Computed values

PBEsol + harmonic transition-state theory on rescaled r2SCAN geometries and vibrations predicts that S interstitial migration in TaSi2 (P6_222) (stable site: S in place of Si, Si pushed out, slowest path inside the (001) plane) (remark: not checked against measurements; one saddle of the network is mostly a move of host atoms, with an assumed prefactor; most of the impurity would be trapped at vacancies, so a measured diffusivity would be lower; reaching this path from the most stable site may cost more) has a log10 of the diffusion coefficient in m²/s at 100 °C of -16.7, a log10 of the diffusion coefficient in m²/s at 400 °C of -12.3, a log10 of the diffusion coefficient in m²/s at 800 °C of -10.4, a diffusion Ea (local Arrhenius slope, 400 °C) of 0.70 eV and a log10 D0 (D0 in m²/s, T = 400 °C) of -7.1.
HSE06 hybrid DFT gives P on the Si site paired with a F interstitial defect (P_{Si}–F_{i}) in 4H-SiC (4H polytype, charge +1, spin 1/2, on the quasi-cubic site of Si, about C1 symmetry, nucleus: C with 4 Si at 1.87 to 1.89 Å, 2.68 Å from the atom with the most spin) (remark: this charge is never the stable one) a smallest-magnitude principal value of the ¹³C hyperfine tensor of 31.7 MHz, an intermediate-magnitude principal value of the ¹³C hyperfine tensor of 31.9 MHz, a largest-magnitude principal component of the carbon-13 HFC tensor of 49.8 MHz and a core-polarization contribution to the ¹³C isotropic hyperfine coupling constant of -5.64 MHz.
r2SCAN on r2SCAN+rVV10 geometries gives reacted SiMe2Cl2 (split into C2H6ClSi (on O) and Cl (on Al)) on clean α-Al2O3(0001) surface (coverage 0.73 × 10¹⁴ cm⁻²) (remark: other products may be lower) a ΔVL on adsorption with respect to the adsorbate-free substrate of 0.66 eV.
RPBE//rev-vdW-DF2 gives the formation of N(CH3)2* and NH2* from (CH3)2NNH2* on ruthenium (0001) precovered with CH2CHCHCH2 at an areal density of 2.0 × 10¹⁴ cm⁻² (A = 1.02 nm²) (remark: the reactant is unbound in this method, so this means little) a forward activation barrier from the adsorbed reactant of 0.30 eV.
r2SCAN ΔSCF on r2SCAN+rVV10 geometries predicts that an N atom (in C6H18N3Sn; bonded to 2 C and Sn) of the adsorbed product of the step O-H* + Sn(NMe2)4 → O-Sn(NMe2)3* + HNMe2 on hydroxylated monoclinic HfO2(-111), with 2.3 terminal OH, 2.3 bridging OH and 2.3 H2O per nm² (coverage 0.76 per nm²) (remark: not checked against measurements; the product may have lower forms) has a N 1s BE shift vs. N bonded to 2 C and Sn in Sn(NMe2)4(g) of -1.01 eV, an initial-state N 1s binding-energy shift vs. N bound to 2 C and Sn in gas-phase TDMASn of -0.25 eV and a ΔBE_FS(N 1s) vs. N bonded to 2 C and Sn in gas-phase Sn(N(CH3)2)4 of -0.76 eV.
ωB97M-V//ωB97X-D3(BJ) gives the gas-phase dissociation Fe(CO)3(PF3)⁺ → Fe(CO)3 + PF3⁺ (remark: not checked against measurements; a ground state's spin is unsure) a dissociation energy at 0 K of 5.57 eV.
r2SCAN meta-GGA predicts that Sc on the Al site paired with a vacant N site (Sc_{Al}–Va_{N}) in w-AlN (charge state +3) (remark: such values missed their lab check) has an average initial-state N 1s core-level shift (CLS, binding-energy scale) from pristine bulk for 2 atoms in the shell 2.5 Å from the defect center, lower in value of the shell's 2 environments of 1.25 eV, a N 1s BE(defective) − BE(pristine), initial state only, single atom, higher-valued of 2 kinds of site at 2.5 Å from the defect centre of 1.31 eV, an initial-state chemical shift of the nitrogen 1s binding energy for one atom 2.8 Å from the centre of the defect, referenced to the perfect lattice of 1.91 eV, an initial-state N 1s core-level binding-energy shift relative to the perfect crystal, averaged over 2 atoms 3.2 Å from the defect center of 1.85 eV, an initial-state N 1s core-level binding-energy shift relative to the perfect crystal, averaged over 2 atoms 3.3 Å from the defect center of 1.89 eV and an initial-state N 1s core-level binding-energy shift relative to the perfect crystal, averaged over 2 atoms 3.6 Å from the defect center of 1.46 eV.
DD-r2SCAN gives Mn on the Hf site (Mn_{Hf}) in zircon-type HfSiO4 (total magnetic moment 5 μB for q = +2 and 4 μB for q = +1) (remark: the spin is unsure; from an extrapolated curve; such values missed their lab check) a reorganization energy in charge state +2, from the optimized geometry of charge state +1 of 1.55 eV.
BEEF-vdW on rev-vdW-DF2 geometries predicts that an ordered monolayer of the phosphonic acid C12H27O3P (R-PO(OH)2 → RPO3H* + ½ H2, R = dodecyl) on adsorbate-free NiAl(110) (remark: not checked against measurements; a small difference, which magnifies errors) has a ΔE_rxn per additional molecule for a coverage change from 3.46 to 4.33 nm⁻² (exothermic if negative) of -3.0 eV.
r2SCAN+rVV10 gives the etch step (*Si)SiI3 + HI(g) → *SiH + SiI4(g) (HI breaking the last Si-Si back bond; once the site has reacted with 2 HI) on H-covered Si(111) with one adatom bound to each topmost Si (in-plane cell area of 1.15 nm²) (remark: not checked against measurements; may include the relief of strain in an etched pit; other bonds change too) an energy change on forming the adsorbed products from the separated reactants of -1.02 eV.
r2SCAN+rVV10 gives Y-doped polar orthorhombic Hf0.75Zr0.25O2 (Pca2₁) with Y on 12.5% of cation sites and charge-compensating vacancies on 3.12% of O sites (no applied stress, random alloy modelled by one Hf21Zr7Y4O62 SQS, single-domain, axis convention: 1 the longest axis, 3 parallel to P on the fluorite-referenced branch) a clamped-ion piezoelectric constant e33 of 0.50 C/m², an ionic contribution to the piezoelectric coefficient e33 of -1.23 C/m² and a C33 (clamped-ion) of 428 GPa.
r2SCAN meta-GGA gives a Br interstitial defect (Br_{i}) in ZrN (Fm-3m) (Br kicks out one N and occupies its site, Br2 partial pressure of 1 bar, neglecting compound formation) (remark: not checked against measurements; the small cell strains the interstitial, raising its energy) a log10 of the bromine solubility (atoms per host atom) at 100 °C of -125.0, a log10 of the bromine solubility (atoms per host atom) at 400 °C of -71.3 and a log10 of the bromine solubility (atoms per host atom) at 800 °C of -46.4.
detailed balance with unit sticking on r2SCAN+rVV10//rev-vdW-DF2 predicts that HF* on Al-terminated Ni2Al3(10-11) (remark: the same calculation in rev-vdW-DF2 missed its lab check on binding energies) has a log10 of the thermal desorption rate constant k_des in s⁻¹ at 200 °C of 9.8, a log10 of the thermal desorption rate constant k_des in s⁻¹ at 300 °C of 10.6 and a log10 of the thermal desorption rate constant k_des in s⁻¹ at 400 °C of 11.1.
r2SCAN meta-GGA gives O on the As site paired with Si on the As site (O_{As}–Si_{As}) in zinc-blende GaAs (F-43m) (charge 0, Cs symmetry, local vibrational mode: the highest of 6) a ν_harm of 415 1/cm, a harmonic vibrational frequency (64-site supercell, single k-point) of 419 1/cm and a harmonic frequency with the defect's ²⁸Si replaced by ³⁰Si of 404 1/cm.
r2SCAN+rVV10 on rev-vdW-DF2 geometries predicts that an ordered monolayer of the phosphonic acid C11H25O4P (R-PO(OH)2 → RPO3H* + ½ H2, R = 11-hydroxyundecyl) on bare Al(111) (4.15 molecules per nm², 2 per cell) (remark: not checked against measurements) has a work function of the bare surface of 4.15 eV.
HISS gives oxygen vacancy near the interface of silicon (001) with SiO2 (distance to interface 2 = 3.1 Å, in a-SiO2, Si coordination number 2) (remark: one site in one model; one charge is only metastable; its rebonding leaves an atom further out short of a bond; the defect moves or rebonds away from this site; the same calculation in HSE06 missed its lab check) a trap energy ET − EV for the 0/-1 transition, referenced to the Si valence band of 3.10 eV, a trap energy ET − EV for the 0/-2 transition, referenced to the Si valence band of 2.90 eV and a trap energy ET − EV for the -1/-2 transition, referenced to the Si valence band of 2.69 eV.
HSE06 hybrid DFT gives a near-interface Si vacancy in SiO2/Si0.75Ge0.25(110) with the Si0.75Ge0.25 strained to match Si (6.5 Å deep on the Si0.75Ge0.25 side of interface 2, 2 Ge + 2 Si nearest neighbours, EF = E_VBM(Si0.75Ge0.25), referenced to elemental Si) (remark: one site in one model; not checked against measurements) a ΔHf (q = +2) of 3.94 eV, a ΔHf (q = +1) of 3.57 eV, a ΔHf (q = 0) of 3.31 eV and a ΔHf (q = -1) of 3.91 eV.
DD-RSH-CAM gives Nb on the Ta site (Nb_{Ta}) in ferroelectric LiTaO3 (R3c) a r_min(Nb–O), charge state q = +4 of 1.79 Å, an off-center displacement of Nb (charge state +4) of 0.64 Å, a r_min(Nb–O), charge state q = +3 of 1.81 Å, an off-center displacement of Nb (charge state +3) of 0.43 Å, a r_min(Nb–O), charge state q = 0 of 1.87 Å and an off-center displacement of Nb (charge state 0) of 0.02 Å.
r2SCAN+rVV10 gives a surface Ge atom (bonded to 3 Ge, and to N of the adsorbate; 0.5 Å below the adsorbate-free surface's top heavy atom; one of 2 alike) beside the adsorbed product of the step Ti(NMe2)4 → Ti(NMe2)3* + NMe2* on Ge(100)-p(2×2) (clean, buckled dimers) (coverage 0.78 × 10¹⁴ cm⁻²) (remark: the product may have lower forms) a length of the shortest germanium–germanium bond of 2.45 Å, an upper end of the Ge–Ge bond-length range of 2.50 Å and a Ge(surface)-N(adsorbate) bond distance of 1.88 Å.
LAK on r2SCAN geometries predicts that an O atom (bonded to 1 Ga and 3 Zn; 3.03 Å from the defect) at an O vacancy (charge 0; the missing O was bonded to 2 Ga and 2 Zn; nearest metals Zn at 1.6 Å, Zn at 1.6 Å, Ga at 1.9 Å, Ga at 2.5 Å and Ga at 3.5 Å) in amorphous Ga-Zn oxide (Ga:Zn = 2:1) (remark: such values missed their lab check; a learned potential made the glass) has a ¹⁷O quadrupole coupling constant (C_Q) of -1.40 MHz.
B3LYP-D4/C-PCM with no outer waters predicts that the neutral complex [Hf(C9H6NO)(OH)3(H2O)] in water (distorted octahedral, singlet, ligand bound by 1 phenolic O and 1 ring N; ligand, in any protonation state: 8-hydroxyquinolinate) has a computed Hf–O(phenol) bond length of 2.111 Å, a Hf–N(ring) bond length of 2.406 Å, a shortest Hf–OH bond length of 2.010 Å, a greatest hafnium–oxygen distance to coordinated OH⁻ of 2.025 Å and a Hf–O(H2O) bond length of 2.348 Å.
r2SCAN meta-GGA predicts that As on Ge's site next to N on O's site in rutile GeO2 (P42/mnm) (charge 0, Cs symmetry, local vibrational mode: the only one) (remark: its lab check passed, but had no case like this) has a ν_harm of 974 1/cm, a localised-mode wavenumber in the harmonic approximation for ¹⁵N rather than ¹⁴N on the defect's N site of 947 1/cm and an ω_harm (¹⁶O → ¹⁸O at a nearby O) of 970 1/cm.
r2SCAN+rVV10 predicts that the ligand transfer F* + AlCl3 → Cl* + AlFCl2, which hands Cl to the added Al atom (originally bonded to 5 F) on α-AlF3(01-12) with one extra AlF3 formula unit (cell area 1.92 nm²) (remark: not checked against measurements) has an energy of the most stable bound configuration located relative to reactants at infinite separation of -2.79 eV and a reaction energy from the strongest-bound state located to the separated products of 2.88 eV.
RPBE//rev-vdW-DF2 predicts that the reaction HCOOH* → HCO* + OH* on Ir(111) precovered with 1.2 (EtCp) per nm² (A = 1.61 nm²) (remark: any barrier to entering the layer is left out) has a transition-state energy referenced to the vapor-phase reactant of 0.71 eV.